According to SevenNet-0 (machine-learned potential), ordered Sn$_{0.125}$Si$_{0.375}$Ge$_{0.5}$ (space group I$\bar{4}$2m, tetragonal) ([001]–[110] shear strain: +2.4%) has a lowest zone-center optical phonon frequency (negative if imaginary) of 85.23 cm-1.

At the DFT (PBE) level, ordered Na$_{0.5}$Li$_{0.5}$NbO$_{2}$ (space group P$\bar{3}$m1, trigonal) shows a Debye temperature derived from elastic moduli of 635.1 K.

According to DFT (PBE), NaAg2 (space group Fd-3m) has a density of states within about 0.2 eV of the Fermi energy of 0.291 states/eV per atom.

At the PET-OMAD-S (machine-learned potential) level, RbOH (space group P21/m) (-0.75% biaxial strain in the (010) plane) shows a mean atomic volume of 16.3 Å^3/atom.